Simulation summary

[r2SCAN shifted to the HSE06 gap] potassium pyrotellurite [P21/c]: onset of direct absorption at 1 per μm = 4.78 eV, computed onset above band gap = 0.14 eV, onset of direct absorption at 10 per μm = 4.87 eV, direct absorption at 589 nm = 0.00 per μm, efficiency of an ideal solar cell 0.5 μm thick by direct absorption = 0.0 %
[r2SCAN] Be2Si2AsP3 [C2]: bulk modulus = 96 GPa
[r2SCAN] Li6Br5Cl [C2/m]: volume = 19.9 Å³/atom
[r2SCAN+rVV10] RbLaMgCl6 [P-31c]: mean Bader charge (Rb) = 0.88 e, mean Bader charge (La) = 2.13 e, mean Bader charge (Mg) = 1.74 e, mean Bader charge (Cl) = -0.79 e
[r2SCAN+rVV10] C11H17NO4 [Cc]: electrons per atom (filled shells, C 2p) = 2.8, band centre from the valence band top (filled shells, C 2p) = -4.16 eV, electrons per atom (filled shells, H 1s) = 0.8, band centre from the valence band top (filled shells, H 1s) = -5.28 eV, electrons per atom (filled shells, O 2p) = 4.6, band centre from the valence band top (filled shells, O 2p) = -3.47 eV
[r2SCAN] Ca2Mg3Au4 [P21/c]: mean Bader charge (Ca) = 1.41 e, mean Bader charge (Mg) = 1.55 e, mean Bader charge (Au) = -1.87 e
[r2SCAN] Zr2RuAl3 [P63/mmc]: mean spins with what they induce (Zr) = 0.25 μB
[r2SCAN] LaZr4S8 [R-3m]: elastic constant (C11) = 135 GPa, elastic constant (C12) = 30.7 GPa, elastic constant (C13) = 31.5 GPa, elastic constant (C33) = 75.1 GPa, elastic constant (C44) = 30.5 GPa, elastic constant (C14) = -12.2 GPa
[r2SCAN] Nb5P4 [I4/m]: plasma frequency = 2.32 eV, rms Fermi velocity = 3.16 ×10⁵ m/s, resistivity times mean free path = 30.9 ×10⁻¹⁶ Ω m², lowest plasma frequency = 1.93 eV, highest plasma frequency = 2.94 eV, resistivity times mean free path along best axis = 20.2 ×10⁻¹⁶ Ω m²
[r2SCAN] Ca3Au4In [R-3m]: field gradient Vzz (In) = 2.12 ×10²¹ V/m², field gradient's asymmetry (In) = 0.00, quadrupole coupling size (In) = 39.6 MHz, highest NQR line (In) = 6.60 MHz
[r2SCAN] Cu6Zn5In [Cmmm]: electrons per atom (filled shells, Cu 3d) = 9.8, band centre from the Fermi level (filled shells, Cu 3d) = -3.48 eV, electrons per atom (filled shells, Zn 3d) = 10, band centre from the Fermi level (filled shells, Zn 3d) = -7.79 eV, electrons per atom (filled shells, In 5s) = 1.4, band centre from the Fermi level (filled shells, In 5s) = -6.75 eV
[r2SCAN+U] CaMnO2 [Fd-3m]: field gradient Vzz (Ca) = 1.28 ×10²¹ V/m², field gradient's asymmetry (Ca) = 0.00, quadrupole coupling size (Ca) = 1.26 MHz, highest NQR line (Ca) = 0.270 MHz, field gradient Vzz (Mn) = -0.85 ×10²¹ V/m², field gradient's asymmetry (Mn) = 0.06
[r2SCAN] Mn3CP [Cmcm]: interband ε2 (0.5 eV) = 49, interband ε2 (0.75 eV) = 35, interband ε2 (1 eV) = 38, interband ε2 (1.25 eV) = 34, interband ε2 (1.5 eV) = 29, interband ε2 (2 eV) = 21
[r2SCAN+rVV10 shifted to the HSE06 gap] KH2SI [Pmma]: refractive index at 589 nm (along a) = 1.64, refractive index at 589 nm (along b) = 1.72, refractive index at 589 nm (along c) = 1.75
[r2SCAN+rVV10] mercury dichloride [Pnma]: electrons per atom (filled shells, Hg 5d) = 9.9, band centre from the valence band top (filled shells, Hg 5d) = -5.23 eV, electrons per atom (filled shells, Cl 3p) = 5.5, band centre from the valence band top (filled shells, Cl 3p) = -1.50 eV
[r2SCAN] NaCu2AmF8 [I422]: site moments (Cu) = -0.74 μB, site moments (Am) = 5.41 μB, site moments (F) = -0.06 μB